alpha-lithium oxide, 4.5 GPa / GLLB-SC / direction-averaged hole mass mh (harmonic mean): 1.656 m_e
Ga3Al3AsP5 (P1), at 2 GPa / PBE+D3+SOC / direction-averaged hole mass mh (harmonic mean): 0.270 m_e
Zr3Se2S4 (P-1), +1% biaxial strain in the (001) plane, other dimensions held / r²SCAN+D3(BJ) / direction-averaged hole mass mh (harmonic mean): 0.752 m_e / E_strain: 2.182 meV atom⁻¹ / mean in-plane stress σ∥ (positive = tensile): 1.525 GPa
hafnium titanate (HfTiO4) (#115) / mBJ (remark: doubtful) / direction-averaged hole mass mh (harmonic mean): 1.562 m_e
ZnGeN2 (R-3m), +1% biaxial strain in the (10-10) plane / r2SCAN (remark: doubtful) / direction-averaged hole mass mh (harmonic mean): 0.619 m_e
Ge2CdZnO4 (Cm) / r2SCAN / direction-averaged hole mass mh (harmonic mean): 0.961 m_e
Cs4SeS4 (#215) / PBEsol (remark: doubtful) / direction-averaged hole mass mh (harmonic mean): 6.905 m_e
Ba2Bi2O5 (P21/c), +1.2% biaxial strain in the (001) plane / r2SCAN / direction-averaged hole mass mh (harmonic mean): 1.519 m_e / E_strain: 1.660 meV atom⁻¹ / mean in-plane stress σ∥ (positive = tensile): 1.350 GPa
GeSiO4 (#150), (0001) in-plane biaxial strain of -1% / PBEsol / direction-averaged hole mass mh (harmonic mean): 2.170 m_e / E_strain: 0.785 meV atom⁻¹ / mean in-plane stress σ∥ (positive = tensile): -0.654 GPa
Ga3AlP4 (Amm2) / LDA / direction-averaged hole mass mh (harmonic mean): 0.233 m_e
MgZnS10 (#12) / PBE+D3(BJ) (remark: doubtful) / direction-averaged hole mass mh (harmonic mean): 1.532 m_e
BaZrO2Cl2 (#99) / PBEsol (remark: doubtful) / direction-averaged hole mass mh (harmonic mean): 1.483 m_e
lanthanum metaborate (LaB3O6) (#5) / PBEsol / direction-averaged hole mass mh (harmonic mean): 3.468 m_e
germanium dioxide (GeO2) (#9) / PBE (remark: doubtful) / direction-averaged hole mass mh (harmonic mean): 4.956 m_e
Pb2SnTiO6 (Fm-3m) / LDA / direction-averaged hole mass mh (harmonic mean): 0.490 m_e
Hf3ZrSe8 (#115) / PBE (remark: doubtful: the gap is so narrow that the bands may be inverted) / direction-averaged hole mass mh (harmonic mean): 0.268 m_e
SiWO5 (#107), 8 GPa / PBEsol (remark: doubtful) / direction-averaged hole mass mh (harmonic mean): 1.309 m_e
Sb2SSeI2 (#31), +2.4% uniaxial strain parallel to [010] / PBE+D3(BJ) (remark: doubtful) / direction-averaged hole mass mh (harmonic mean): 1.831 m_e
GeSi2O6 (C222), +1% uniaxial strain along [100], other dimensions held / GLLB-SC (remark: doubtful) / direction-averaged hole mass mh (harmonic mean): 3.566 m_e
gamma-CuI (F-43m), -2.25% biaxial strain in the (111) plane / GFN1-xTB (tight binding) / direction-averaged hole mass mh (harmonic mean): 0.834 m_e / E_strain: 8.658 meV atom⁻¹ / mean in-plane stress σ∥ (positive = tensile): -2.091 GPa [experiment: unstrained CuI (γ, F-43m): hole mass = 1.4 m_e]
GaScInN3 (Imm2) / PBE / direction-averaged hole mass mh (harmonic mean): 0.467 m_e
HfSi3O8 (#3), +1.5% equibiaxial strain in (001), other strain components zero / LDA (remark: doubtful) / direction-averaged hole mass mh (harmonic mean): 2.071 m_e
8H-zinc sulfide (#186), (0001) in-plane biaxial strain of -1% / PBEsol+D3(BJ) / direction-averaged hole mass mh (harmonic mean): 0.425 m_e [experiment: unstrained ZnS (phase not stated): hole mass = 0.59 m_e]
lanthanum tantalate (LaTaO4) (#36), shear strain of +2.4% between the [100] and [010] directions / PBE (remark: doubtful) / direction-averaged hole mass mh (harmonic mean): 2.857 m_e